Simulation summary

compound  case  functional  remark  result
fluorine substituting for oxygen in amorphous InGaZnO4 with a low density of 4.75 g/cm³  O site originally coordinated by Ga (1.82 Å) and two In (2.15 and 2.16 Å)  DFT (r2SCAN)  a learned potential made the glass; not checked against measurements; one site in one model; includes a lasting rearrangement of the glass  E_c − ε(+1/-1) -0.26 eV
α-cristobalite SiO2(101) with 4.9 Q³ silanols/nm²  O atom (in a molecule with no bond to the surface; bonded to S) of intact adsorbed MeSO3H, 0.61 nm⁻² coverage  HSE06 ΔSCF on r2SCAN+rVV10 geometries  not checked against measurements  O 1s BE shift (ref. S-bonded O in MeSO3H gas) -0.59 eV
1,2,4-triazole adsorbed on bare Ru(0001)  molecularly adsorbed at 0.99 per nm²  rev-vdW-DF2  -  shortest bond length between an N atom of the adsorbate and an Ru atom of the surface 2.13 Å
amorphous HfO2 with 6.7 OH per nm²  reaction O-H* + Ru(tmm)(CO)3 → O-Ru(CO)3(tmm·H)* (Ru(tmm)(CO)3 = tricarbonyl(trimethylenemethane)ruthenium) at a full inhibitor layer of butylphosphonic acid (bound by BuPO3H2 + OH* → PC4H10O3* + H2O; 3.3 per nm²), 1.19 nm² cell  HSE06-D3(BJ)//r2SCAN+rVV10  not checked against measurements; a higher saddle may lie on the way; from a constrained structure, not a true saddle; one patch of a glass that a learned potential made  saddle-point energy relative to the isolated reactants 2.25 eV; barrier height measured from the adsorbed state 2.86 eV; increase in TS energy caused by the inhibitor, relative to the uninhibited surface, each at its best site 1.85 eV